| Formula | Space group | measured | Method | Result |
|---|---|---|---|---|
| Hg1 O6 Pt3 | Cmmm | - | r²SCAN, quasi-harmonic to first order | average linear CTE at room temperature (r2SCAN) 5.0 10⁻⁶/K; average linear thermal expansion coefficient from 300 to 1000 K calculated with r2SCAN 6.3 10⁻⁶/K; average Grüneisen parameter at room temperature (r2SCAN) 1.21; constant-volume thermal pressure coefficient at room temperature from the r2SCAN functional 3.13 MPa/K |
| HfNi5 | F-43m | - | r²SCAN, quasi-harmonic to first order | average linear CTE at room temperature (r2SCAN) 10.3 10⁻⁶/K; average linear thermal expansion coefficient from 300 to 1000 K calculated with r2SCAN 10.9 10⁻⁶/K; average Grüneisen parameter at room temperature (r2SCAN) 1.91; constant-volume thermal pressure coefficient at room temperature from the r2SCAN functional 6.18 MPa/K |
| 6H hexagonal perovskite Ba3Cr2MoO9 | - | - | r²SCAN, quasi-harmonic to first order | average linear CTE at room temperature (r2SCAN) 9.8 10⁻⁶/K; average linear thermal expansion coefficient from 300 to 1000 K calculated with r2SCAN 11.0 10⁻⁶/K; average Grüneisen parameter at room temperature (r2SCAN) 1.60; constant-volume thermal pressure coefficient at room temperature from the r2SCAN functional 4.01 MPa/K |
| zincblende aluminum nitride | - | AlN (hexagonal, P63mc): linear thermal expansion coefficient 4.8 10⁻⁶/K (293 to 773 K) | r²SCAN+rVV10, quasi-harmonic to first order | average linear CTE at room temperature (r2SCAN) 3.1 10⁻⁶/K; average linear thermal expansion coefficient from 300 to 1000 K calculated with r2SCAN 4.9 10⁻⁶/K; average Grüneisen parameter at room temperature (r2SCAN) 0.80; constant-volume thermal pressure coefficient at room temperature from the r2SCAN functional 1.90 MPa/K |
| dihafnium silicide | I4/mcm | - | r²SCAN, quasi-harmonic to first order | average linear CTE at room temperature (r2SCAN) 6.9 10⁻⁶/K; average linear thermal expansion coefficient from 300 to 1000 K calculated with r2SCAN 7.4 10⁻⁶/K; average Grüneisen parameter at room temperature (r2SCAN) 1.46; constant-volume thermal pressure coefficient at room temperature from the r2SCAN functional 3.02 MPa/K; αa (300 K, r2SCAN) 5.2 10⁻⁶/K; αb (300 K, r2SCAN) 5.2 10⁻⁶/K |
| gamma-magnesium orthogermanate | - | - | r²SCAN, quasi-harmonic to first order | average linear CTE at room temperature (r2SCAN) 6.8 10⁻⁶/K; average linear thermal expansion coefficient from 300 to 1000 K calculated with r2SCAN 8.8 10⁻⁶/K; average Grüneisen parameter at room temperature (r2SCAN) 1.20; constant-volume thermal pressure coefficient at room temperature from the r2SCAN functional 3.49 MPa/K |
| TiCoRuAl | F-43m | - | r²SCAN, quasi-harmonic to first order | average linear CTE at room temperature (r2SCAN) 6.9 10⁻⁶/K; average linear thermal expansion coefficient from 300 to 1000 K calculated with r2SCAN 7.6 10⁻⁶/K; average Grüneisen parameter at room temperature (r2SCAN) 1.57; constant-volume thermal pressure coefficient at room temperature from the r2SCAN functional 4.39 MPa/K |
| C1 Ga1 Ti1 V1 | P63mc | - | r²SCAN, quasi-harmonic to first order | average linear CTE at room temperature (r2SCAN) 7.9 10⁻⁶/K; average linear thermal expansion coefficient from 300 to 1000 K calculated with r2SCAN 9.3 10⁻⁶/K; average Grüneisen parameter at room temperature (r2SCAN) 1.49; constant-volume thermal pressure coefficient at room temperature from the r2SCAN functional 3.91 MPa/K; αa (300 K, r2SCAN) 9.2 10⁻⁶/K; αb (300 K, r2SCAN) 9.2 10⁻⁶/K |